[r2SCAN meta-GGA] Cu2MgSnS4 in I-42m: lowest Γ-point phonon frequency excluding acoustic modes (imaginary reported as negative) = 75.88 cm-1
[DFT (PBEsol)] TaNbPt2 in C2/m, +2.4% biaxial strain in the (001) plane, other dimensions held: lowest Γ-point phonon frequency excluding acoustic modes (imaginary reported as negative) = 63.26 cm-1
[SevenNet-l3i5 (machine-learned potential)] Ba2Sn3O8 in C2/m, +1.5% biaxial strain in the (001) plane: lowest Γ-point phonon frequency excluding acoustic modes (imaginary reported as negative) = 91.09 cm-1
[rev-vdW-DF2] PbSH2 in Cm: lowest Γ-point phonon frequency excluding acoustic modes (imaginary reported as negative) = -77.79 cm-1
[GAM] scrutinyite (PbO2): lowest Γ-point phonon frequency excluding acoustic modes (imaginary reported as negative) = 78.67 cm-1
[r2SCAN meta-GGA] K2PbSnBi2 in P3m1: lowest Γ-point phonon frequency excluding acoustic modes (imaginary reported as negative) = 26.36 cm-1
[rev-vdW-DF2] BiBr3 in C2/m: lowest Γ-point phonon frequency excluding acoustic modes (imaginary reported as negative) = 34.45 cm-1
[N12] K2Be2PAs in P-6m2: lowest Γ-point phonon frequency excluding acoustic modes (imaginary reported as negative) = 72.72 cm-1
[HSE06 hybrid DFT] Zr2Ga in I4/mcm: lowest Γ-point phonon frequency excluding acoustic modes (imaginary reported as negative) = 88.79 cm-1
[PET-OMat-S (machine-learned potential)] L12 TiPd3 in Pm-3m: lowest Γ-point phonon frequency excluding acoustic modes (imaginary reported as negative) = 127.0 cm-1
[DFT (PBEsol)] GaAlN2 in P2/m: lowest Γ-point phonon frequency excluding acoustic modes (imaginary reported as negative) = 152.4 cm-1, Tr(κ_L)/3 at 300 K = 15.21 W m⁻¹ K⁻¹, direction-averaged lattice contribution to the thermal conductivity at 300 K with every element isotopically pure = 15.28 W m⁻¹ K⁻¹
[r2SCAN meta-GGA] Ag2ZnGeS4 in I-42m: lowest Γ-point phonon frequency excluding acoustic modes (imaginary reported as negative) = 46.64 cm-1
[N12] Al4NP2Bi in Pmm2 (remark: doubtful: it relaxed to a cell whose proportions differ from the given one's by over 8%): lowest Γ-point phonon frequency excluding acoustic modes (imaginary reported as negative) = 31.61 cm-1
[PET-MAD-S 1.6 (machine-learned potential)] Zr2As in P-62m: lowest Γ-point phonon frequency excluding acoustic modes (imaginary reported as negative) = 86.64 cm-1
[MACE-MPA-0 (machine-learned potential)] CaAgCu in P4/nmm: lowest Γ-point phonon frequency excluding acoustic modes (imaginary reported as negative) = 83.88 cm-1
[HSE06 hybrid DFT] Ta2Nb5 in R-3m: lowest Γ-point phonon frequency excluding acoustic modes (imaginary reported as negative) = 74.60 cm-1